SrAgAsS3 [P213] by r2SCAN meta-GGA => E_f -0.96 eV per atom
AlZn7Cu16NdGe7S32 [Cm] by B3LYP => E_f -0.67 eV per atom
Ni2GeTe [P3m1] by r2SCAN meta-GGA => E_f -0.23 eV per atom
BiAsO3 [Pnma] by r2SCAN+rVV10 => E_f -1.30 eV per atom
Mg3BaSb3 [P63/mmc] by r2SCAN meta-GGA => E_f -0.65 eV per atom
R-Nb2O5 by r2SCAN meta-GGA => E_f -2.89 eV per atom [experimental value: Nb2O5 (phase not stated): formation enthalpy -1901 kJ/mol (298 K)]
Al3CoO6 [Ia-3] by HSE06 hybrid DFT => E_f -2.65 eV per atom
Ga2BiSb [I-42d] by r2SCAN+rVV10 => E_f -0.10 eV per atom
Cu2Rb2TeS [Pmma] by HSE06+D3 => E_f -0.71 eV per atom
Cs3TiMo2S6O24 [P-1] by r2SCAN+U => E_f -1.96 eV per atom
TaInF6 [R-3] by r2SCAN meta-GGA => E_f -3.13 eV per atom
Hf2BN [R3m] by r2SCAN meta-GGA => E_f -1.35 eV per atom